Formula & System & Functional & Remark & ε(0/-1) − E_VBM, Si0.75Ge0.25 [eV] & CTL (0/-1) depth below the Si0.75Ge0.25 CBM [eV] & Thermodynamic transition level ε(0/-1) relative to the Si valence band maximum [eV] & E_c − E(0/-1), Si [eV] & ε(-1/-2) − E_VBM, Si0.75Ge0.25 [eV] & CTL (-1/-2) depth below the Si0.75Ge0.25 CBM [eV] \\
\hline
a Si vacancy near the interface of pseudomorphic Si0.75Ge0.25 on Si(001) & 4.8 Å into the Si from interface 1, at a site bonded to 4 Si & HSE06 & one site in one model; this method missed its lab check & 0.47 & 0.44 & 0.74 & 0.39 & 0.62 & 0.30 \\